CsP4H7 in P1, No. 1 was studied in r2SCAN, where its effective mass of holes in a direction inclined at 24° to [01−1] equals 0.93 m_0, its effective mass of holes in a direction inclined at 16° to [1−1−1] equals 2.3 m_0 and its effective mass of holes in a direction inclined at 9° to [111] equals 6.7 m_0.